Crystal & Space group & Theory & Mean distance from As to its 3 nearest neighbours [Å] \\
\hline
monoclinic Au$_{2}$As$_{3}$ & C2/m, no. 12 & DFT-r2SCAN & 2.451 \\
monoclinic AsSbS$_{3}$ & C2/m, no. 12 & r²SCAN+D3(BJ) & 2.338 \\